Simulation summary

DFT-r2SCAN gives LaSiAs3 (Pna21) a pressure coefficient of the band gap dE_g/dP of -60.4 meV/GPa, a calculated volume deformation potential of the band gap aV of 3.41 eV, a calculated direct-gap volume deformation potential aV of 0.65 eV and a bulk modulus of elasticity of 56.5 GPa.